Calculated properties

r2SCAN+rVV10 with HSE06 band edges run on P4mm BaTiO3(100) on P21/c Ca3WO6(001) finished: hole barrier from BaTiO₃ into Ca₃WO₆ = 0.636 eV, electron barrier from Ca₃WO₆ into BaTiO₃ = -0.699 eV
r2SCAN+rVV10 with HSE06 band edges run on F-43m ZnTe(110) on Ia-3 Dy2O3(110) (remark: 4f levels left out) finished: hole barrier from ZnTe into Dy₂O₃ = 2.29 eV, electron barrier from Dy₂O₃ into ZnTe = -1.17 eV
r2SCAN+rVV10 with HSE06 band edges run on antifluorite Na₂O(110) on top of tetragonal WO₃(001) finished: hole barrier from Na₂O into WO₃ = 1.15 eV, electron barrier from WO₃ into Na₂O = 3.07 eV
r2SCAN+rVV10 with HSE06 band edges run on cubic Li₂Te(110) on top of tetragonal Ca₄Sb₂O(001) finished: hole barrier from Li₂Te into Ca₄Sb₂O = -1.36 eV, electron barrier from Ca₄Sb₂O into Li₂Te = 0.196 eV
r2SCAN+rVV10 with HSE06 band edges run on fluorite CaF₂(111) on top of trigonal La₂O₃(0001) finished: hole barrier from CaF₂ into La₂O₃ = -2.53 eV, electron barrier from La₂O₃ into CaF₂ = 1.69 eV
r2SCAN+rVV10 with HSE06 band edges run on cubic KCl(100) on top of sodalite-type Ca₄Al₆O₁₃(100) finished: hole barrier from KCl into Ca₄Al₆O₁₃ = -1.11 eV, electron barrier from Ca₄Al₆O₁₃ into KCl = -0.113 eV
r2SCAN+rVV10 with HSE06 band edges run on Fm-3m CaS(100) on Fm-3m MgSe(100) finished: hole barrier from CaS into MgSe = -0.886 eV, electron barrier from MgSe into CaS = -0.0279 eV
r2SCAN+rVV10 with HSE06 band edges run on cubic BaO(100) on top of rhombohedral BaTiO₃(11-20) finished: hole barrier from BaO into BaTiO₃ = 1.75 eV, electron barrier from BaTiO₃ into BaO = 1.31 eV
r2SCAN+rVV10 with HSE06 band edges run on P-3m1 SnS2(0001) on P63/mmc MoSe2(0001) finished: hole barrier from SnS₂ into MoSe₂ = -1.74 eV, electron barrier from MoSe₂ into SnS₂ = -0.855 eV
r2SCAN+rVV10 with HSE06 band edges run on I-42d CuInS2(110) on P41212 MgAs4(100) finished: hole barrier from CuInS₂ into MgAs₄ = -0.450 eV, electron barrier from MgAs₄ into CuInS₂ = -0.664 eV
r2SCAN+rVV10 with HSE06 band edges run on cubic GaSb(110) on top of cubic Bi₂Sn₂O₇(110) finished: hole barrier from GaSb into Bi₂Sn₂O₇ = 2.60 eV, electron barrier from Bi₂Sn₂O₇ into GaSb = -0.298 eV
r2SCAN+rVV10 with HSE06 band edges run on orthorhombic CaTiO₃(010) on top of cubic MgS(100) finished: hole barrier from CaTiO₃ into MgS = -1.80 eV, electron barrier from MgS into CaTiO₃ = -1.71 eV
r2SCAN+rVV10 with HSE06 band edges run on orthorhombic Ge₂ON₂(100) on top of orthorhombic Zn₂SnO₄(011) [spinel (111)] finished: hole barrier from Ge₂ON₂ into Zn₂SnO₄ = 0.366 eV, electron barrier from Zn₂SnO₄ into Ge₂ON₂ = 2.01 eV
r2SCAN+rVV10 with HSE06 band edges run on cubic RbH(100) on top of cubic Si(100) finished: hole barrier from RbH into Si = -0.567 eV, electron barrier from Si into RbH = 2.22 eV
r2SCAN+rVV10 with HSE06 band edges run on Fm-3m CsF(100) on Fm-3m RbH(100) finished: hole barrier from CsF into RbH = -3.47 eV, electron barrier from RbH into CsF = -0.0305 eV
r2SCAN+rVV10 with HSE06 band edges run on F-43m SiC(110) on Fd-3m C(111), fit 2 finished: hole barrier from SiC into C = -0.889 eV, electron barrier from C into SiC = -3.97 eV; vs observed: C on SiC (4H): Schottky barrier for holes = 2.7 eV (graphite multilayer contact, solid state graphitization), Schottky barrier for electrons = 0.91 eV (monolayer graphene contact, CVD)
r2SCAN+rVV10 with HSE06 band edges run on Fm-3m LiCl(100) on Pbca HfO2(010) finished: hole barrier from LiCl into HfO₂ = -0.683 eV, electron barrier from HfO₂ into LiCl = 1.20 eV
r2SCAN+rVV10 with HSE06 band edges run on cubic BAs(110) on top of monoclinic ScTaO₄(010) finished: hole barrier from BAs into ScTaO₄ = 4.43 eV, electron barrier from ScTaO₄ into BAs = 0.391 eV
r2SCAN+rVV10 with HSE06 band edges run on P-3m1 La2O3(0001) on R-3m RbHoS2(0001) (remark: 4f levels left out) finished: hole barrier from La₂O₃ into RbHoS₂ = -3.31 eV, electron barrier from RbHoS₂ into La₂O₃ = -1.20 eV
r2SCAN+rVV10 with HSE06 band edges run on rhombohedral ScAlCO(01-12) on top of cubic RuSi(100) finished: hole barrier from ScAlCO into RuSi = 0.133 eV, electron barrier from RuSi into ScAlCO = 0.605 eV
r2SCAN+rVV10 with HSE06 band edges run on F-43m AlP(110) on P-43m Cu3NbS4(110) finished: hole barrier from AlP into Cu₃NbS₄ = 0.412 eV, electron barrier from Cu₃NbS₄ into AlP = 0.0991 eV
r2SCAN+rVV10 with HSE06 band edges run on orthorhombic LaGaO₃(100) on top of orthorhombic BaTiO₃(010) finished: hole barrier from LaGaO₃ into BaTiO₃ = -0.208 eV, electron barrier from BaTiO₃ into LaGaO₃ = 1.78 eV
r2SCAN+rVV10 with HSE06 band edges run on tetragonal SnF₄(001) on top of cubic MgSe₂(100) finished: hole barrier from SnF₄ into MgSe₂ = -4.51 eV, electron barrier from MgSe₂ into SnF₄ = -1.63 eV
r2SCAN+rVV10 with HSE06 band edges run on rhombohedral BaTiO₃(11-20) on top of cubic SiGe(110) finished: hole barrier from BaTiO₃ into SiGe = -3.47 eV, electron barrier from SiGe into BaTiO₃ = -0.814 eV
r2SCAN+rVV10 with HSE06 band edges run on rock-salt NaH(100) on top of monoclinic ZrO₂(11-1) finished: hole barrier from NaH into ZrO₂ = 0.616 eV, electron barrier from ZrO₂ into NaH = 0.310 eV
r2SCAN+rVV10 with HSE06 band edges run on tetragonal ScPO₄(100) on top of cubic Si(111) finished: hole barrier from ScPO₄ into Si = -4.89 eV, electron barrier from Si into ScPO₄ = 0.704 eV
r2SCAN+rVV10 with HSE06 band edges run on cubic KBr(110) on top of tetragonal HgCdTe₂(100) [zincblende (110)], coincidence cell 2 finished: hole barrier from KBr into HgCdTe₂ = -2.67 eV, electron barrier from HgCdTe₂ into KBr = 2.42 eV
r2SCAN+rVV10 with HSE06 band edges run on cubic SrO(100) on top of tetragonal CuInSe₂(103) finished: hole barrier from SrO into CuInSe₂ = -0.962 eV, electron barrier from CuInSe₂ into SrO = 3.07 eV
r2SCAN+rVV10 with HSE06 band edges run on Fm-3m AgBr(100) on Pnma CaSnO3(010) finished: hole barrier from AgBr into CaSnO₃ = 1.54 eV, electron barrier from CaSnO₃ into AgBr = -0.724 eV
r2SCAN+rVV10 with HSE06 band edges run on orthorhombic CaTiO₃(100) on top of orthorhombic GdAlO₃(001) (remark: 4f levels left out) finished: hole barrier from CaTiO₃ into GdAlO₃ = -0.215 eV, electron barrier from GdAlO₃ into CaTiO₃ = -3.13 eV
r2SCAN+rVV10 with HSE06 band edges run on cubic SrF₂(110) on top of monoclinic As₂S₃(010) finished: hole barrier from SrF₂ into As₂S₃ = -2.88 eV, electron barrier from As₂S₃ into SrF₂ = 3.48 eV
r2SCAN+rVV10 with HSE06 band edges run on P-3m1 MgBr2(0001) on I4/mmm K2HgO2(001) finished: hole barrier from MgBr₂ into K₂HgO₂ = -3.83 eV, electron barrier from K₂HgO₂ into MgBr₂ = -1.65 eV